DFT results

crystal & space group & system & functional & remark & result & expt. \\
\hline
Si3 Y1 & Cmcm, No. 63 & under 2 GPa pressure & DFT (PBEsol) & - & volume per atom 18.0 Å³ per atom & - \\
NbVIr10 & C2/m & - & vdW-DF-cx & doubtful: it includes the strain energy of another functional's geometry & ΔH_f -0.36 eV per atom & - \\
Al1 Au8 Zn2 & C2/m, No. 12 & biaxially strained by -3% in the (100) plane & DFT (PBEsol) & - & volume per atom 16.1 Å³ per atom & - \\
MoWC2 & P-6m2 & - & DFT (PBEsol) & - & ΔH_f -0.24 eV per atom & - \\
Cs1 Rb3 S2 & P-4m2, No. 115 & - & vdW-DF-C09 & - & single-crystal elastic constant C13 14.39 GPa; single-crystal elastic constant C33 35.49 GPa; single-crystal elastic constant C44 4.64 GPa; VRH Poisson's ratio 0.362; longitudinal wave speed c_L in a polycrystal 3.024 km/s; polycrystalline transverse sound velocity 1.406 km/s & - \\
Al1 Co1 Ru1 V1 & P4mm, No. 99 & - & hybrid DFT (HSE06) & doubtful: it includes the strain energy of another functional's geometry & ΔH_f -0.62 eV per atom & - \\
Cd1 Mg2 O3 & P2/m, No. 10 & - & DFT (LDA) & - & ΔH_f -2.37 eV per atom & - \\
Al2 Co1 Cu1 & Imm2, No. 44 & - & MACE-MPA-0 (machine-learned potential) & - & volume per atom 12.8 Å³ per atom & - \\
Mg7 Mn1 O8 & P4/mmm, No. 123 & under uniaxial strain of +1% in the [110] direction & TASK & - & net magnetic moment μ 0.31 Bohr magnetons per atom & - \\
La2AgGa & Fm-3m & on the lattice of La2AgSi & SG4 & - & density of states within about 0.2 eV of the Fermi energy 1.086 states/eV per atom; mean Fermi velocity ⟨v_F⟩ 3.002 10⁵ m/s; isotropic shear modulus μ (Hill approximation) 15.21 GPa; VRH-averaged elastic modulus E 42.28 GPa; single-crystal elastic constant C11 70.59 GPa; single-crystal elastic constant C12 60.83 GPa & - \\
rhombohedral perovskite LaCuO3 & - & - & DFT (PBEsol) & - & density of states within about 0.2 eV of the Fermi energy 0.262 states/eV per atom & - \\
Ca1 I4 K2 & C2/m, No. 12 & same cell size and shape as CaTl2I4 & DFT (PBEsol) & doubtful & effective mass of electrons 0.70 m0 & - \\
CS2 & P42/mnm & - & r2SCAN+D3(BJ) & doubtful & effective mass of electrons 1.51 m0 & - \\
Ga2IBr & C2/m & -1.6% biaxial strain in the (001) plane & HSE06+D3 & - & unit cell dimension a 8.782 Å; lattice parameter b 4.548 Å; unit cell dimension c 14.64 Å; density 4.053 g/cm^3; mean nearest-neighbour (NN) spacing 2.543 Å; shortest Br nearest-neighbour distance 2.554 Å & - \\
Fe4 Si1 Ti3 & Im-3m, No. 229 & - & MACE-MPA-0 (machine-learned potential) & - & longitudinal wave speed c_L in a polycrystal 7.272 km/s; polycrystalline transverse sound velocity 4.178 km/s; θ_D from the mean sound velocity 603.7 K & - \\
Zr8W & I4/mmm & - & rev-vdW-DF2 & - & density of states within about 0.2 eV of the Fermi energy 1.494 states/eV per atom & - \\
Br5 Cl1 Ti2 & Amm2, No. 38 & same cell size and shape as Zr2Br5Cl & optB86b-vdW & - & net magnetic moment μ 0.12 Bohr magnetons per atom & - \\
Ga1 N1 Si1 Sr2 & P2_1/m, No. 11 & - & DFT (PBEsol) & - & volume per atom 22.5 Å³ per atom & - \\
Mg7S5Se2 & R-3m & -2.4% biaxial strain in the (0001) plane, other dimensions held & mBJ & - & calculated smallest direct gap 3.933 eV & - \\
Ge1 Hf1 Ni1 Si1 & P4/nmm, No. 129 & - & MACE-MPA-0 (machine-learned potential) & - & minimum optical phonon frequency ω_min at the Γ point (imaginary modes negative) 88.66 cm^-1 & - \\
Ba2 O6 Sn1 Ti1 & Fm-3m, No. 225 & under uniaxial strain of -3% in the [110] direction & PET-MAD-S 1.6 (machine-learned potential) & - & strain energy per atom 10.65 meV atom⁻¹; uniaxial stress (+ tensile, − compressive) -8.625 GPa & - \\
manganese(II) oxide & R-3m, No. 166 & biaxially strained by -3.6% in the (0001) plane & PBEsol+U & - & highest spin moment of any atom 4.417 Bohr magnetons & unstrained MnO (NaCl type, rhombohedrally distorted, R-3m): ordered moment = 4.7 μB (for Mn) \\
Fe5 Ga1 Ni6 & C2/m, No. 12 & - & DFT (PBEsol) & - & density of states within about 0.4 eV of the Fermi energy 0.820 states/eV per atom; spin polarization ratio near the Fermi energy -35.33 %; highest spin moment of any atom 2.549 Bohr magnetons & - \\
CaIr2In2 & P21/m & - & DFT (LDA) & - & density of states within about 0.2 eV of the Fermi energy 0.473 states/eV per atom & - \\